Simulation summary

MACE-MPA-0 (machine-learned potential) gives GdLaSi<sub>4</sub> (space group I-4m2) (remark: without LO-TO splitting) a highest zone-center phonon frequency of 403 cm⁻¹.
LDA predicts that TaVC<sub>2</sub> (space group P6<sub>3</sub>mc) (remark: without LO-TO splitting) has a highest zone-center phonon frequency of 703 cm⁻¹.
LDA gives LiPb<sub>2</sub>LaTi<sub>4</sub>O<sub>12</sub> (space group I4/mmm) (remark: without LO-TO splitting) a highest zone-center phonon frequency of 857 cm⁻¹.
PBEsol predicts that WC-type niobium mononitride (space group P-6m2) ((0001) biaxial strain, ε = +1%) (remark: without LO-TO splitting) has a highest zone-center phonon frequency of 536 cm⁻¹.